First-principles data

Migration of the Mn interstitial in iridium monosilicide in Pnma (axes b < a < c) was studied in r²SCAN, where its QB(Mn, TS) from Bader charge analysis equals 0.84 e, its m_Mn at the TS equals 3.78 Bohr magnetons, its defect relaxation volume in the saddle-point configuration equals 16.7 Å^3, its shortest Mn–Si separation in the transition-state geometry equals 2.33 Å and its shortest Mn–Ir separation in the transition-state geometry equals 2.44 Å.